LaBaTe2 in R-3m by MACE-MPA-0 (machine-learned potential) -> bulk modulus 42 GPa
NiPd2Co7 in P3m1 by EAM (force field) -> bulk modulus 175 GPa